| Compound | System | Method | Remark | Activation energy of the defect's diffusivity (charge +1, 100 to 400 °C) [eV] | Log10 of the diffusivity's Arrhenius prefactor in cm²/s (charge +1, 100 to 400 °C) |
|---|---|---|---|---|---|
| interstitial H in amorphous InGaZnO4 (cooled at 3 K/ps) | 168-atom sample no. 6 | DD-PBE0 + transition-state theory with r²SCAN prefactors | a learned potential made the glass; the activation energy is too high, to judge by measurements | 1.59 | -0.6 |